First-principles data

| Crystal | Space group | System | Functional | Electron affinity [eV] |
|---|---|---|---|---|
| aluminum vanadium oxide (AlVO4) | I-4m2 | (100) facet, 3.7-Å-thick slab | PBEsol+U | 4.8 |